Calculated properties

Hf₂TiO₆ (Cc) | DFT (r2SCAN) | B0: 196 GPa
MnCoGe₂ (P2₁) | DFT (r2SCAN) | B0: 118 GPa
ThCr2Si2-type BaRu₂As₂ (I4/mmm) | DFT (r2SCAN) | B0: 85 GPa
La4NiBi3S (R3m) | r2SCAN+rVV10 | B0: 64 GPa
La2Zr4Ti2N9 (C2/m) | DFT (r2SCAN) | B0: 187 GPa
kyanite (Al₂SiO₅) | DFT (r2SCAN) | B0: 191 GPa [measured: bulk modulus = 190 GPa (kyanite, K' = 4)]
RbCuTe (P2₁3) | DFT-PBEsol | B0: 32 GPa
PdRuSbTe3 (P21) | r2SCAN+rVV10 | B0: 101 GPa
dimolybdenum nitride (Mo₂N) (Cmcm) | DFT (r2SCAN) | B0: 324 GPa [measured: Mo2N (phase not stated): bulk modulus = 301 GPa]
LiMg3Pd8Sn4 (Pm-3m) | DFT (r2SCAN) | B0: 123 GPa
MnNi3Al4 (P4/mmm) | DFT (r2SCAN) | B0: 138 GPa
Ba3MgSn3 (Pmmn) | DFT (r2SCAN) | B0: 30 GPa
Ti7O13 (P-1) | r2SCAN+U | B0: 196 GPa
RbHf₄N₅ (P6̄m2) | DFT (r2SCAN) | B0: 171 GPa
W₉PoO₃₀ (P1̄) | r2SCAN+U | B0: 53 GPa
Hf4TiN5 (R-3m) | DFT (r2SCAN) | B0: 278 GPa
Dy₃YSe₆ (R3̄) | DFT (r2SCAN) | B0: 60 GPa
LuZrSn (P4/nmm) | DFT (r2SCAN) | B0: 82 GPa
LaTe3 (Cmcm) | r2SCAN+D4 | B0: 40 GPa
Pd₅AlI₂ (I4/mmm) | DFT (r2SCAN) | B0: 26 GPa
Ca₃InP₃ (Pnma) | DFT (r2SCAN) | B0: 52 GPa
BaLaZn2Si2 (P-3m1) | DFT (r2SCAN) | B0: 62 GPa
Cu2CoGe (Pmmn) | DFT (r2SCAN) | B0: 143 GPa
Be₄PoSe₃ (Pmn2₁) | r2SCAN+rVV10 | B0: 71 GPa
Mg₂GeSe₄ (I4̄) | r2SCAN+rVV10 | B0: 37 GPa
Gd₁₆Si₈O₃₇ (P1) | DFT (r2SCAN) | B0: 121 GPa
Sr₅Pt₂CuAgSb₄Cl₂ (P2/m) | r2SCAN+rVV10 | B0: 54 GPa
K₇Tl₃Hg₉MoS₂₀ (C2) | r2SCAN+rVV10 | B0: 24 GPa
NdZnPO (P4/nmm) | DFT (r2SCAN) | B0: 84 GPa
VMo₂B₄ (Immm) | DFT (r2SCAN) | B0: 308 GPa
Cu₂W₄O₁₁Te₂ (I4/mmm) | DFT (r2SCAN) | B0: 127 GPa
LiSr3VO6 (R-3c) | DFT-PBEsol | B0: 110 GPa